Compound	Space group	System	Theory	Remark	Result
In4Sb2S9	P-3c1	-	r2SCAN with spin–orbit coupling	The undoped crystal's own electrons and holes change the coefficient by 10 μV/K or more up to 10¹⁸ per cm³ at 900 K, and the second set's often at heavier doping and lower temperature too. Those values hang on the gap, and on giving electrons and holes the same relaxation time. r2SCAN usually makes a gap too narrow. HSE06 gives these bands a gap of 1.43 eV	undoped conductivity over relaxation time (a, 600 K) 0.00033 ×10¹⁸ per Ω m s; undoped conductivity over relaxation time (a, 900 K) 0.019 ×10¹⁸ per Ω m s; undoped conductivity over relaxation time (c, 600 K) 0.00057 ×10¹⁸ per Ω m s; undoped conductivity over relaxation time (c, 900 K) 0.031 ×10¹⁸ per Ω m s
Ba4Bi2O	P21/m, No. 11	holes	HSE06 with spin–orbit coupling	-	Seebeck coefficient at 300 K (doping 1e+21 per cm³) 24 μV/K
Ir2CoGa	P4/mmm, No. 123	193Ir Mössbauer spectrum	r2SCAN	-	quadrupole splitting (Ir) -0.10 mm/s; field gradient Vzz (Ir) -0.64 ×10²¹ V/m²; field gradient's asymmetry (Ir) 0.00
cuprous oxide (Cu2O)	P21/m, No. 11	electrons	HSE06 with spin–orbit coupling	-	Seebeck coefficient at 600 K (doping 1e+20 per cm³) -53 μV/K
Sr3Al2TiO9	P-3m1, No. 164	-	r2SCAN	-	Curie temperature 156 K
LiPaIr	P4/nmm, No. 129	193Ir Mössbauer spectrum	r2SCAN	-	quadrupole splitting (Ir) -8.16 mm/s; field gradient Vzz (Ir) -52.9 ×10²¹ V/m²; field gradient's asymmetry (Ir) 0.00
Sr2CeCrO6	P21/c, No. 14	-	r2SCAN with spin–orbit coupling	-	magnetic anisotropy constant 0.18 MJ/m³; magnetic anisotropy energy 0.16 meV per magnetic atom
high-pressure orthorhombic iron tetraphosphide	-	holes	HSE06 with spin–orbit coupling	-	highest power factor over relaxation time (with a coefficient of at least 100 microvolt per K, 300 K) 12 ×10¹⁰ W/(m K² s)
MnNi6Ir	P4/mmm, No. 123	-	r2SCAN	-	quadrupole coupling size (Ir) 69.7 MHz; highest NQR line (Ir) 34.8 MHz
ScCoZn2	Cmcm, No. 63	-	r2SCAN with spin–orbit coupling	-	orbital moments (spins along b, Sc) -0.002 μB; orbital moments (spins along b, Co) 0.064 μB
NiGeO3	Pmma, No. 51	-	r2SCAN+U	-	mean spins with what they induce (Ni) 2 μB
LiSr2Si3	Fddd, No. 70	-	r2SCAN with spin–orbit coupling	The undoped crystal's own electrons and holes change the coefficient by 10 μV/K or more up to 10²⁰ per cm³ at 300 K, up to 10²⁰ at 600 K and up to 10²¹ at 900 K, and the second set's often at heavier doping and lower temperature too. Those values, of which some even have their sign reversed, hang on the gap, and on giving electrons and holes the same relaxation time. r2SCAN usually makes a gap too narrow	undoped Seebeck coefficient with scattering by density of states (600 K) 7 μV/K; undoped Seebeck coefficient with scattering by density of states (900 K) 5 μV/K